First-principles data

Compound, Space group, Theory, Formation enthalpy [eV/atom]
ordered AlAs0.25P0.75, Amm2, r²SCAN+rVV10, -0.69
Na2BiNi2V3O12, I41/acd, r²SCAN+U, -2.08